First-principles data

PET-OMat-S (machine-learned potential) predicts that a (100) slab of MnP-type tungsten monophosphide [Pnma] (8.6 Å thick film) has a surface energy γ of 2.1 J m-2.
LDA (VWN) gives a (001) slab of Ti3Nb2N5 [Immm] (7.6 Å thick film) (remark: doubtful: it includes the strain energy of another functional's geometry) a surface energy γ of 3.1 J m-2.
PET-OMat-S+D3(BJ) (machine-learned potential) gives the (11-20) surface of ZrRuN2 [R-3m] (8.3 Å film) a surface energy γ of 3.2 J m-2.
r2SCAN gives a (100) slab of ordered Ga0.2Al0.8P [I-4] (13.1 Å thick film) (remark: doubtful: it includes the strain energy of another functional's geometry) a surface energy γ of 1.7 J m-2.